Computed values

[LDA] theta-alumina, N_{O} center (site 2 of 3), 8.33% N doping: computed widest band gap in the vicinity of the Fermi level = 3.140 eV, computed gap between the highest occupied and lowest unoccupied levels = 0.980 eV [expt.: undoped Al2O3 (θ, C2/m): band gap 7.4 eV]
[PBEsol] Zr2GeSi3N8 in R3m, rhombohedral: GH = 91.55 GPa, VRH Young's modulus = 240.0 GPa, elastic tensor component C11 = 370.3 GPa, elastic tensor component C12 = 177.7 GPa, elastic tensor component C13 = 133.4 GPa, elastic tensor component C33 = 296.6 GPa
[rev-vdW-DF2] FeAlO2Cl2 in Pmm2, sheet, 2 layers (remark: not the ground state): spin polarization ratio near the Fermi energy = -35.21 %, maximum local spin moment = 3.427 μB
[r²SCAN] Sc2TaNbO8 in Immm, orthorhombic, (0 0 1)-oriented surface, 10.3 Å thin film: surface energy σ = 0.65 J m⁻²
[PBE] zinc-blende BeS in F-43m: computed widest band gap in the vicinity of the Fermi level = 3.145 eV, computed gap between the highest occupied and lowest unoccupied levels = 3.145 eV [expt.: band gap 5.5 eV]
[revPBE] tetragonal WSi2 in I4/mmm, (001) surface, 15.6 Å film: computed E_gap = 0.00 eV [expt.: WSi2 (hexagonal, P6222): band gap 0.4 eV (film, from temperature dependence of resistivity, resistivity versus temperature)]
[PET-MAD-S 1.6 (machine-learned potential)] Tl3NSeS2 in Cm, monoclinic (remark: doubtful: it relaxed to a cell whose proportions differ from the given one's by over 8%): bulk modulus K = 23 GPa
[SevenNet-0 (machine-learned potential)] Sn5GeSi10 in P2, Ga substituting for Sn (site 2 of 4), 1 in 10: substitutional energy = -0.26 eV
[PBEsol] LiPd2Sn in Fm-3m, cubic, Fe_{Pd} center, 1 out of 16: N(E) within ~0.4 eV of EF = 0.441 states/eV per atom, spin polarization ratio near the Fermi energy = -7.25 %, total spin moment ms of the cell = 1.889 μB, maximum local spin moment = 2.200 μB
[SevenNet-0 (machine-learned potential)] ScInN2 in P4/mmm, tetragonal: min. optical phonon freq. at Γ (imag. as negative) = 152.8 1/cm
[rev-vdW-DF2] CoFe, thin film exposing the (110) face, around 8 Å in thickness: magnetic moment per atom = 2.23 μB per atom
[PBE+D3(BJ)] HfTiSn2S8 in P3m1, trigonal, neutral v_{S} center (site 2 of 8), 36-atom cell, μi = μi(pure element): E_form = 1.79 eV
[PBE] LaCu2Si2 in I4/mmm, tetragonal: N(E) within ~0.2 eV of EF = 0.278 states/eV per atom
[PBE+rVV10L] In4Ga2P3SbAs2 in Cm (remark: doubtful: it includes the strain energy of another functional's geometry): mixing energy relative to In4Ga2P3Sb3 and In4Ga2P3As3 in the Cm structure = 10.34 meV/atom
[PBEsol+D3(BJ)] MgZn2S2Se in P3m1, (11-20) surface, 7.8 Å film: computed minimum direct band gap = 2.487 eV
[PBEsol+D3(BJ)] BeCdSeS in Pmm2, orthorhombic, neutral F_{i} center, supercell of 32 atoms: computed widest band gap in the vicinity of the Fermi level = 1.622 eV, computed gap between the highest occupied and lowest unoccupied levels = 0.000 eV